compound & case & theory & remark & result \\
\hline
the reaction H2* → 2 H* on Ir(211) precovered with 2.2 (EtCp) per nm² & 1.82 nm² cell & harmonic transition-state theory on r2SCAN+rVV10//rev-vdW-DF2 & the same calculation in rev-vdW-DF2 missed its lab check on clean surfaces' barriers; the saddle is mainly another motion than the bond's breaking & log10(k$_1$/s⁻¹), forward step, T = 200 °C 11.3; log10(k$_1$/s⁻¹), forward step, T = 300 °C 11.2; log10(k$_1$/s⁻¹), forward step, T = 400 °C 11.2; lg(k$_{rev}$/s⁻¹) at 300 °C, site-normalised, unit coverages 0.6 \\
gaseous PtCl2(tmeda)⁺ & doublet, cation of: dichloro(tetramethylethylenediamine)platinum & ωB97X-D3(BJ) & - & net atomic charge of platinum in the Hirshfeld scheme 0.46 e; Hirshfeld net atomic charge on each chlorine -0.12 e; Hirshfeld charge on the tetramethylethylenediamine ligand 0.77 e; net Hirshfeld spin population at the Pt site 0.55; Hirshfeld atomic spin population of each Cl 0.21; Hirshfeld spin population on the tetramethylethylenediamine ligand 0.03 \\